Simulation summary

We ran LDA on polar orthorhombic (Pca21) ZrO2 with Sr on 3.12% of the cation sites and W on 3.12% of the cation sites (stress-free, one quasi-random Zr30SrWO64 cell, uniform polarization reversal with the polar and spacer layers swapping roles) (remark: not checked against measurements) and found that its polarization switching barrier is 30.1 meV per formula unit, its end-point energy difference of the switching path (final minus initial) at fixed dopant arrangement is -0.1 meV per formula unit and its spontaneous polarization Ps (half the switched charge along c) is 55.6 μC/cm2.
When wurtzite GaN with Ca on 8.33% of the cation sites and Zr on 8.33% of the cation sites ((0001) film at 0% biaxial strain, one quasi-random Ga40Ca4Zr4N48 cell, lowest unconstrained path found for polarization reversal in 48 formula units) is calculated with r²SCAN (remark: not checked against measurements), the polarization switching barrier is 88.6 meV per formula unit.
When Hf0.5Zr0.5O2 (polar orthorhombic, No. 29) doped with Sr and Ta on 3.12% and 6.25% of the cation sites respectively (stress-free, one SQS (Zr15Hf14Ta2SrO64), homogeneous switching, polar layers become spacers and spacers become polar) is calculated with HSE06 on r²SCAN+rVV10 geometries (remark: not checked against measurements), the polarization switching barrier is 50.8 meV per formula unit.
When polar orthorhombic (Pca21) Hf0.5Zr0.5O2 with Sr on 3.12% of the cation sites and compensating vacancies on 1.56% of the O sites ((111) film biaxially strained by -1%, one Zr16Hf15SrO63 SQS, P reversal in 32 f.u., lowest path found, path unconstrained) is calculated with LDA (remark: not checked against measurements), the polarization switching barrier is 39.7 meV per formula unit.
When ZrO2 (polar orthorhombic, No. 29) doped with Sr and Nb on 6.25% and 12.5% of the cation sites respectively (stress-free, one SQS (Zr26Nb4Sr2O64), homogeneous switching, polar layers become spacers and spacers become polar) is calculated with LDA (remark: not checked against measurements), the polarization switching barrier is 30.5 meV per formula unit, the end-point energy difference of the switching path (final minus initial) at fixed dopant arrangement is 5.3 meV per formula unit and the spontaneous polarization Ps (half the switched charge along c) is 52.2 μC/cm2.
We ran HSE06 on r²SCAN+rVV10 geometries on polar orthorhombic (Pca21) HfO2 with Ce on 12.5% of the cation sites ((001) film at -2% biaxial strain, one quasi-random Hf28Ce4O64 cell, uniform polarization reversal with oxygen crossing the cation planes, through Pbcm) (remark: not checked against measurements) and found that its polarization switching barrier is 167.6 meV per formula unit.
When polar orthorhombic (Pca21) Hf0.5Zr0.5O2 with Lu on 6.25% of the cation sites and compensating vacancies on 1.56% of the O sites (Hf15Zr15Lu2O63 SQS (one configuration), (111) film strained biaxially by -2%, collective polarization reversal, anions crossing the cation planes, Pbcm-mediated) is calculated with GGA-PBEsol (remark: not checked against measurements), the polarization switching barrier is 141.7 meV per formula unit, the end-point energy difference of the switching path (final minus initial) at fixed dopant arrangement is 9.2 meV per formula unit and the spontaneous polarization Ps (half the switched charge along c) is 65.4 μC/cm2.
We ran r²SCAN on polar orthorhombic (Pca21) HfO2 with Y on 12.5% of the cation sites and compensating vacancies on 3.12% of the O sites ((001) film at -2% biaxial strain, one quasi-random Hf28Y4O62 cell, uniform polarization reversal with oxygen crossing the cation planes, through Pbcm) (remark: not checked against measurements) and found that its polarization switching barrier is 200.7 meV per formula unit, its end-point energy difference of the switching path (final minus initial) at fixed dopant arrangement is 23.5 meV per formula unit and its spontaneous polarization Ps (half the switched charge along c) is 71.3 μC/cm2.
When wurtzite ZnO with Ga on 8.33% of the cation sites and compensating vacancies on 4.17% of the cation sites (stress-free, one quasi-random Zn42Ga4O48 cell, lowest unconstrained path found for polarization reversal in 48 formula units) is calculated with r²SCAN+rVV10 (remark: not checked against measurements), the polarization switching barrier is 49.3 meV per formula unit.
When wurtzite AlN with Mg on 8.33% of the cation sites and Si on 8.33% of the cation sites ((0001) film at -3% biaxial strain, one quasi-random Al40Mg4Si4N48 cell, uniform polarization reversal through the layered hexagonal structure) is calculated with GGA-PBEsol (remark: not checked against measurements), the polarization switching barrier is 627.4 meV per formula unit, the end-point energy difference of the switching path (final minus initial) at fixed dopant arrangement is 1.9 meV per formula unit and the spontaneous polarization Ps (half the switched charge along c) is 149.2 μC/cm2.
When Hf0.5Zr0.5O2 (Pca2₁) doped with Ce at 12.5% of the cation sublattice (Hf14Zr14Ce4O64 SQS (one configuration), (001) film strained biaxially by +2%, collective polarization reversal, anions crossing the cation planes, Pbcm-mediated) is calculated with GGA-PBEsol (remark: not checked against measurements), the polarization switching barrier is 154.2 meV per formula unit, the end-point energy difference of the switching path (final minus initial) at fixed dopant arrangement is 0.1 meV per formula unit and the spontaneous polarization Ps (half the switched charge along c) is 73.3 μC/cm2.
When Hf0.75Zr0.25O2 (Pca2₁) doped with Ti at 6.25% of the cation sublattice (cell relaxed to zero stress, single Hf23Zr7Ti2O64 SQS, all units switched together through Pbcm, oxygen penetrating the cation planes) is calculated with GGA-PBEsol (remark: not checked against measurements), the polarization switching barrier is 145.9 meV per formula unit, the end-point energy difference of the switching path (final minus initial) at fixed dopant arrangement is -0.3 meV per formula unit and the spontaneous polarization Ps (half the switched charge along c) is 68.0 μC/cm2.
We ran HSE06 on r²SCAN+rVV10 geometries on ZrO2 (polar orthorhombic, No. 29) doped with La and Ta on 6.25% and 6.25% of the cation sites respectively ((001) film with εxx = εyy = 0% in the film plane, one Zr28La2Ta2O64 SQS supercell, homogeneous reversal, former spacer layers carrying the polarization afterwards and former polar layers acting as spacers) (remark: not checked against measurements) and found that its polarization switching barrier is 26.7 meV per formula unit.
We ran r²SCAN on wurtzite-type AlN with lithium substituted on 4.17% and silicon on 8.33% of the cation sites (zero stress, single Al42Si4Li2N48 SQS, lowest-energy unconstrained switching path found, 48 f.u. reversed) (remark: not checked against measurements) and found that its polarization switching barrier is 82.1 meV per formula unit.
When wurtzite-type AlN with zinc substituted on 16.7% and silicon on 16.7% of the cation sites (film orientation (0001), biaxial strain +2%, one Al32Zn8Si8N48 SQS, switching path: uniform, via layered hexagonal) is calculated with HSE06 on r²SCAN+rVV10 geometries (remark: not checked against measurements), the polarization switching barrier is 384.0 meV per formula unit.
When wurtzite AlN:Mg,Hf (25 cation% Mg, 25 cation% Hf, substituted only in every second basal plane) (σ = 0, Al24Mg12Hf12N48 cell, lowest unconstrained +P → −P path found for 48 f.u.) is calculated with r²SCAN (remark: not checked against measurements), the polarization switching barrier is 44.6 meV per formula unit.